Simulation summary

Pt monomer on Ag(110) / RPBE (remark: the same calculation in r2SCAN+rVV10 missed its lab check on barriers; the adatom is metastable, as it's lower once it enters or rearranges the surface) / ΔE_hop, second easiest direction 1.568 eV / exchange diffusion barrier with a surface atom 0.237 eV
Bi/c-TaN(100) (single adatom, clean distorted surface) / RPBE (remark: the same calculation in r2SCAN+rVV10 missed its lab check on barriers; the saddle is unconfirmed; a soft, vacancy-free slab, unlike the real crystal) / ΔE_hop, second easiest direction 0.426 eV
Rh adatom on bare GaAs(110) / r2SCAN+rVV10 (remark: this method missed its lab check on barriers; it lies within the top layers, so is no ordinary adatom; the saddle lies beneath the surface) / ΔE_hop, second easiest direction 1.234 eV